[r²SCAN] Au1 La1 O1 (P4/nmm), (101) slab, 3.5 Å thick film: electron affinity = 2.4 eV
[BEEF-vdW] Pb2 S1 Se1 (Fmmm), (100) slab, 10.6 Å thick film: electron affinity = 4.5 eV
[r²SCAN] Al1 Ga1 S2 Se1 (Cm), (010) slab, 9.3 Å thick film (remark: doubtful: the cells may differ in a second way, such as a distortion that only some of them made, so their differences needn't come from the stated change): electron affinity = 3.7 eV
[HSE] Cd1 Hg4 Se2 Te3 (I-4m2), (100) slab, 9.0 Å thick film: electron affinity = 4.3 eV
[HSE] MnFe2F8 (I-42m), (101) surface, 8.7 Å film (remark: not the ground state): electron affinity = 6.4 eV
[r²SCAN] YbH2O2Cl (P21/m), (010) surface, 3.5 Å film (remark: 4f levels left out): electron affinity = 1.7 eV
[optB86b-vdW] strontium orthogermanate (Fddd), (010) slab, 10.4 Å thick film: electron affinity = 2.8 eV
[HISS] Cd1 Hg3 Te4 (R3m), (11-20) slab, 9.2 Å thick film (remark: doubtful: the cells may differ in a second way, such as a distortion that only some of them made, so their differences needn't come from the stated change): electron affinity = 4.0 eV